Simulation summary

Crystal, Case, Theory, Remark, Doping-induced conduction band edge shift ΔE_c for the lowest split level (majority spin) [eV], "Spectral weight (lowest level of the split CB edge, majority spin) [%]", "ΔE on doping (2nd-lowest sublevel of the split CB edge, majority spin) [eV]", "Spectral weight of the second-lowest level into which the conduction band edge splits, majority spin [%]"
MgZnO2 (Pmc21) with W on 12.5% of the Mg sites (2.6×10²¹ cm⁻³), "ordered alloy, periodic array of neutral dopants, at the undoped r2SCAN lattice, no spin-orbit coupling", r2SCAN, not checked against measurements; the host is distorted throughout the cell; the conduction band edge is ill-defined, -1.336, 46, 0.972, 43